We ran r²SCAN on the (131) surface of CLu3O2 in C2/c and found that its E_surf is 1.3 J m-2.

We ran r²SCAN on the (103) surface of C3HfTi2 in Immm and found that its E_surf is 1.8 J m-2.

We ran r2SCAN+rVV10 on the (201) surface of PtSnSr in Pnma and found that its E_surf is 1.1 J m-2.

We ran r²SCAN on the (001) surface of KPb2Pd2 in I4/mmm (remark: perhaps lowered by a distortion) and found that its E_surf is 0.4 J m-2.

We ran r²SCAN on the (102) surface of CuZn2AlS4 in I-42m and found that its E_surf is 0.6 J m-2.

We ran r²SCAN on the (0001) surface of NbSi3Th in P6_3/mmc and found that its E_surf is 1.6 J m-2.

We ran r²SCAN on the (10-17) surface of CdMn2SnO6 in R3 (remark: may be polar) and found that its E_surf is 1.0 J m-2.

When the (001) surface of GdScO3 in Pnma is calculated with r²SCAN, the E_surf is 1.5 J m-2.

When the (111) surface of IrMnSi in Pnma is calculated with r²SCAN, the E_surf is 2.0 J m-2.

We ran r²SCAN on the (10-11) surface of AlN2Sc3 in P6_3/mmc and found that its E_surf is 1.6 J m-2.

We ran r2SCAN+rVV10 on the (010) surface of CaGa in Cmcm and found that its E_surf is 0.6 J m-2.

We ran r²SCAN on the (010) surface of PZT 60/40 (Pb5Zr3Ti2O15) in Cm and found that its E_surf is 1.1 J m-2.

We ran r²SCAN on the (013) surface of CoNiSi in Pnma and found that its E_surf is 2.0 J m-2.

When the (001) surface of Tl5As in C2/m is calculated with r²SCAN, the E_surf is 0.2 J m-2.

We ran r²SCAN on the (01-18) surface of Mg2SSe in R3m and found that its E_surf is 0.6 J m-2.

We ran r²SCAN on the (10-14) surface of Fe3Zr in R-3m and found that its E_surf is 2.5 J m-2.

When the (01-1) surface of AsCaP2 in P-1 is calculated with r²SCAN, the E_surf is 0.7 J m-2.

When the (100) surface of HgIn4Te3 in C2/m is calculated with r²SCAN, the E_surf is 0.2 J m-2.

When the (10-17) surface of BaC2CdO6 in R-3 is calculated with r²SCAN, the E_surf is 0.5 J m-2.

We ran r²SCAN on the (001) surface of Nb6Si5 in Ibam and found that its E_surf is 2.0 J m-2.

We ran r²SCAN on the (20-1) surface of AsCdPSi in Cc and found that its E_surf is 0.7 J m-2.

We ran r2SCAN+U on the (11-2) surface of double perovskite FeO6SbSr2 in P2_1/c and found that its E_surf is 1.4 J m-2.

We ran r²SCAN on the (110) surface of CNTi4 in Imma and found that its E_surf is 1.9 J m-2.

When the (001) surface of AgNd2Rh in P2_1/m is calculated with r²SCAN, the E_surf is 1.0 J m-2.